DFT results

crystal	symmetry	system	method	result
LuAgS2	I41md	-	r²SCAN+rVV10	cell volume per atom 20.7 Å³/atom
Y3NiRh2	Pnma	(102) surface, no spin	DFT-r2SCAN	vacuum work function 3.33 eV
Sc2CF	P4/mmm	-	DFT-r2SCAN	root mean square Fermi velocity 4.92 10⁵ m/s; plasma frequency ωp along a 4.20 eV; ωp,b 4.20 eV; ωp,c 4.64 eV
(01-12)-oriented Mn3Al5N8 surface	P3m1	-	DFT-r2SCAN	specific surface energy 1.98 J/m^2